First-principles data

Calculations on NaV$_{4}$O$_{10}$ (space group No. 12) with PBE+U yield a net moment of 0.1 μB per atom.
Calculations on Fe$_{6}$CoMnNi$_{2}$ (space group No. 99) with DFT-PBEsol (remark: doubtful) yield a net moment of 1.4 μB per atom.